Simulation summary

hydroxylated α-Al2O3(0001), with 15.3 bridging OH per nm², reaction O-H* + In(acac)3 → O-In(acac)2* + Hacac (first ligand exchange), 1.37 nm² cell by r²SCAN+rVV10 (remark: crowded by its periodic images) => H-O distance at the transition state (a bond that the reaction forms) 1.03 Å, In-O distance at the transition state (a bond that the reaction forms) 2.17 Å, O-H distance at the transition state (a bond that the reaction breaks) 1.59 Å, In-O distance at the transition state (a bond that the reaction breaks, shorter of two) 2.81 Å, In-O distance at the transition state (a bond that the reaction breaks, longer of two) 4.94 Å
bare Pt(111), reaction OMe* + H* → MeOH (ligand's removal by adsorbed hydrogen; following MeOH → OMe* + H*), 1.07 nm² cell by r²SCAN+rVV10 (remark: its electronic state is in doubt) => H-O distance at the transition state (a bond that the reaction forms) 1.59 Å, H-Pt distance at the transition state (a bond that the reaction breaks, shortest of 3) 1.63 Å, H-Pt distance at the transition state (a bond that the reaction breaks, longest of 3) 3.56 Å, O-Pt distance at the transition state (a bond that the reaction breaks) 2.04 Å, lower bound on the transition state's imaginary frequency 531 cm-1